{"formula": "sinoite (Si₂N₂O)", "case": "(V_O–V_O) defect complex, charge +1, spin 1/2, about Cs symmetry, nucleus: Si with 3 N at 1.69 to 1.70 Å, with the most spin, mean of 2 alike", "xc": "r2SCAN on HSE06 geometries", "remark": "this charge is never the stable one", "net unpaired spin inside the atomic Voronoi polyhedron [electrons]": 0.293}
{"formula": "Ge-H bond cleavage in Ge(SiH₃)F₂-H (SiGe cluster model) by aqueous HF", "case": "3 further explicit waters, etchant at 1 mol/L, associative path", "xc": "r2SCAN-D4/SMD//B3LYP-D4", "remark": "this method missed its lab check", "ΔG of the reactant complex vs. separated reactants (25 °C) [kJ/mol]": 21.1, "G(TS1) − G(separated reactants) for Ge–F bond formation with H transfer at 25 °C [kJ/mol]": 16.9, "Gibbs energy of the addition intermediate at 25 °C measured from the isolated reactants [kJ/mol]": 15.1, "ΔG‡ of TS2 (Ge–H scission with H transfer, 25 °C) measured from the separated reactants [kJ/mol]": 93.5, "Gibbs energy ΔG of the post-reactive complex relative to the reactants at infinite separation (25 °C) [kJ/mol]": -11.8}
{"formula": "tetragonal Hf₀.₅Zr₀.₅O₂:Ce (P42/nmc, Ce at 6.25% of cations)", "case": "clamped to the polar phase's (111) plane at 0% biaxial strain, in its own lowest orientation, one quasi-random Hf15Zr15Ce2O64 cell", "xc": "r2SCAN+rVV10", "remark": "not checked against measurements", "mean optical dielectric constant": 5.07}
{"formula": "Al₃Ni", "sg": "Pnma", "case": "point defect Al_Ni", "xc": "PBEsol + defect scattering theory", "remark": "not checked against measurements", "orientationally averaged specific residual resistivity (dilute limit) [μΩ cm per at.%]": 11.4}
{"formula": "gaseous HfCl2(OMe)⁻", "case": "singlet, anion of: dichloro(methoxo)hafnium", "xc": "ωB97X-D3(BJ)", "Hf Hirshfeld charge [e]": 0.02, "Hirshfeld net atomic charge on each chlorine [e]": -0.36, "Hirshfeld charge of the OMe group [e]": -0.31}
{"formula": "YCoGa₅", "sg": "P4/mmm", "case": "r2SCAN structure", "xc": "LAK", "Fermi velocity averaged over the Fermi surface [×10⁵ m/s]": 7.83}
{"formula": "RuAl", "sg": "Pm-3m", "case": "Ni migration by the vacancy mechanism, on Al's site, paired with a vacancy of Al", "xc": "PBEsol on r2SCAN geometries", "remark": "the same calculation in r2SCAN missed its lab check; a lower, disordered structure isn't counted; an upper bound; the vacancy wasn't relaxed in its final electronic state", "activation energy for diffusion with a frozen-in vacancy concentration [eV]": 3.17}
{"formula": "one F atom replacing one O atom in amorphous In-Ga oxide (In:Ga atomic ratio 1:5)", "case": "at an O site originally bonded to Ga at 1.82 Å, Ga at 1.85 Å, In at 2.13 Å, Fermi level at the conduction band minimum, against ½F2 and ½O2", "xc": "hybrid DFT (HSE06)", "remark": "a learned potential made the glass; not checked against measurements; one site in one model", "formation energy of the defect in the +1 charge state [eV]": 0.16}
{"formula": "gas-phase dissociative ionization e⁻ + SbH2(SMe) → SbH2 + SMe⁺ + 2 e⁻", "xc": "B2GP-PLYP-D3(BJ)//ωB97X-D3(BJ)", "remark": "not checked against measurements", "reaction threshold energy from thermochemistry at 0 K [eV]": 11.47}
{"formula": "am-Ga₂O₃", "case": "Ga atom (neighbours O at 1.84, 1.87 and 1.90 Å; nearest metal Ga at 3.07 Å; 1.71 Å from the defect) with the most spin in its sphere at an O vacancy holding one H (charge 0; as H on metal; the missing O was bonded to 3 Ga; nearest metals Ga at 1.7 Å, Ga at 1.9 Å, Ga at 2.5 Å, Ga at 3.3 Å and Ga at 3.3 Å)", "xc": "HSE06 on r2SCAN geometries", "remark": "not checked against measurements; a learned potential made the glass; this method's Ga and In couplings were 30 to 70% too small in two measured radicals; the isotropic part lacks core polarization; this form is never the stable one in HSE06", "⁶⁹Ga isotropic hyperfine coupling constant [MHz]": 4023, "⁶⁹Ga principal hyperfine coupling (smallest in magnitude) [MHz]": 3936, "principal ⁶⁹Ga HFCC (middle in magnitude) [MHz]": 3937, "principal value of A(⁶⁹Ga) with the largest magnitude [MHz]": 4197}
{"formula": "Pt(CH3)(CO) adsorbed on Pt(111)", "xc": "optB88-vdW//rev-vdW-DF2", "remark": "the same calculation in rev-vdW-DF2 missed its lab check", "formation energy referenced to solid Pt and gas-phase CH₄, H₂O and H₂ [eV]": 1.86}
{"formula": "amorphous Al2O3 with 7.2 OH per nm²", "case": "reaction [C2H5O]* + Ru(tmm)(CO)3 → [C2H5O]Ru(tmm)(CO)2* + CO (Ru(tmm)(CO)3 = tricarbonyl(trimethylenemethane)ruthenium) at a full inhibitor layer of ethanol (bound by EtOH + OH* → C2H5O* + H2O; 5.4 per nm²), 1.11 nm² cell, gas at 10 Pa", "xc": "transition-state theory on optB88-vdW//r2SCAN+rVV10", "remark": "not checked against measurements; one patch of a glass that a learned potential made; the slab has a lower form; with estimated vibrations", "Arrhenius activation energy of the reaction from the adsorbed state at 250 °C [eV]": 1.99, "base-10 logarithm of the unimolecular rate constant from the adsorbed state in s⁻¹ at 250 °C": -7.2, "log10(k_rev/s⁻¹) at 250 °C": 12.4, "log10 of the probability of reaction per gas-surface collision at 250 °C": -18.6}
{"formula": "second transition state in the aqueous cleavage of the Si-N bond of Si(NH2)3-NH2 (a cluster model of silicon nitride) by NH2OH (by its O)", "case": "3 further explicit waters, etchant at 1 mol/L, associative path; at this point: Si-N breaks", "xc": "ωB97M-V/SMD//B3LYP-D4", "Wiberg bond index (WBI) for the Si-N bond to the departing group": 0.06, "intrinsic atomic orbital partial charge on the central silicon atom [e]": 1.79, "IAO charge q(N) of the leaving atom [e]": -0.87}
{"formula": "one Cr atom on suspended single-layer 1H-WS₂ with a vacancy cluster of one W plus three nearest-neighbour S atoms, cut from the top face", "case": "where it lands from below", "xc": "r2SCAN+rVV10", "remark": "this method missed its lab check", "height relative to the layer mid-plane (negative below) [Å]": -0.34}
{"formula": "Al_i in amorphous Y₂Si₂O₇", "case": "charge +1, mean over cells' lowest sites", "xc": "DFT (r2SCAN)", "remark": "this method missed its lab check; a learned potential made the glass", "nearest-neighbor distance of Al [Å]": 1.77}
{"formula": "breaking of the silicon-silicon bond in Si(SiH₃)₂(OH)-SiH₃ (a molecular model of silicon) by HF under aqueous conditions", "case": "1 further explicit water, etchant at 1 mol/L, associative path", "xc": "ωB97M-V/SMD//B3LYP-D4", "remark": "this method missed its lab check", "electronic energy of the pre-reaction complex with respect to the separated reactants [kJ/mol]": -19.7, "ΔE_elec of TS1 (Si–F formation, H transfer) vs. separated reactants [kJ/mol]": 48.8, "E_el(INT1, adduct) − E_el(separated reactants) [kJ/mol]": 13.8, "E_elec rel. to isolated reactants (2nd intermediate, bond broken, new group on centre) [kJ/mol]": 74.0, "E_elec(TS3, H transfer) − ΣE_elec(isolated reactants) [kJ/mol]": 99.1, "E_elec(PC) rel. to isolated reactants [kJ/mol]": -127.7}